{"formula": "CF2/α-quartz SiO2(0001) (bare, Si–O–Si-terminated)", "case": "undissociated, 0.70 molecules/nm²", "xc": "r2SCAN+rVV10", "nearest nonbonded approach of adsorbate C to surface O [Å]": 3.12, "maximum adsorption-induced C–F bond length change [Å]": 0.001}